Formula  Symmetry  Case  Method  Remark  Result
intermetallic BaSrAl4  #216  -  LDA  -  density of states within about 0.4 eV of the Fermi energy 0.524 states/eV per atom
BaPt2As2 (barium platinum arsenide)  #139  -  r²SCAN  -  unit cell dimension a 4.717 Å; lattice constant c 9.821 Å
Pd2GeO6  -  N substituting for O (next to 2 Ge and 1 Pd) in a sheet, 1 in 30  HISS  doubtful  ionisation energy 9.93 eV
intermetallic V3Fe  #223  substitutional chromium impurity at the iron site, substituted fraction x = 1/8  OFR2  doubtful: it includes the strain energy of another functional's geometry  energy of substitution 0.78 eV
Sr2HfPtO6 (strontium hafnium platinum oxide)  #12  substitutional indium impurity at the hafnium site, substituted fraction x = 1/4  PBEsol  -  energy of substitution 7.21 eV
MgPt5P (magnesium platinum phosphide)  #123  substitutional lead impurity at the magnesium site, substituted fraction x = 1/4  HSE06  -  density of states within about 0.4 eV of the Fermi energy 0.213 states/eV per atom
Mg2HgZn2Se5  R3m  (11-20) surface, 6.2 Å film  PBEsol  -  ionisation energy 5.66 eV
intermetallic Au3Ag4  #71  (010) face, 8.2 Å thick film  MACE-MPA-0 (machine-learned potential)  -  γ_surf 0.83 J/m^2
RuWO5  Amm2  -  PBEsol+DMFT  -  maximum long-time d-shell magnetic moment in the paramagnetic phase 0.206 Bohr magnetons; largest instantaneous d-electron local moment 1.543 Bohr magnetons
MgBeSe2 (magnesium beryllium selenide)  #122  (110) face, 10.0 Å thick film  HSE06  -  theoretical minimum direct energy gap 3.873 eV
CoPt2  P-62m  Au substituting for Pt (12-fold site), 1 in 18  HSE06  -  density of states within about 0.4 eV of the Fermi energy 0.319 states/eV per atom; spin polarization around the Fermi energy -20.37 %; total magnetization of the cell 25.6 Bohr magnetons; largest atomic spin magnetic moment 2.539 Bohr magnetons
YIr6Ge3Si  #187  neutral antisite silicon on the germanium sublattice, 33-atom supercell, referenced to the pure elements  LAK  doubtful: it includes the strain energy of another functional's geometry  formation energy -0.96 eV
intermetallic Y3PdIn2Al3  #189  (10-10) face, 6.2 Å thick film  r2SCAN+SOC  -  density of states within about 0.2 eV of the Fermi energy 0.869 states/eV per atom
Cu2HgSnSSe3  #8  substitutional gallium impurity at the tin site, substituted fraction x = 1/4  HSE06  -  theoretical max. energy gap near EF 0.568 eV; theoretical energy gap between occupied and unoccupied states 0.000 eV
intermetallic Au4Ag3Al  #123  -  optB88-vdW  doubtful: it includes the strain energy of another functional's geometry  ΔHf -0.14 eV per atom
Mg4RhPd2Au  R-3m  -  r²SCAN  -  density of states within about 0.4 eV of the Fermi energy 0.349 states/eV per atom